Simulation summary

Cd4HgS4Te (Imm2), (100) surface, 4.2 Å film by vdW-DF-cx → ionization potential 5.24 eV
(110)-oriented La3Pd2Au3 surface (Cmcm), 7.7 Å thick by r2SCAN-L → calculated band gap 0.00 eV
FePtMn3Ni3 (Pm) by DFT (PBEsol) → mean distance from Ni to its 12 nearest neighbours 2.573 Å, mean distance from Mn to its 12 nearest neighbours 2.586 Å
Si2Se, free-standing 2D crystal by DFT (r2SCAN) → electron affinity 4.65 eV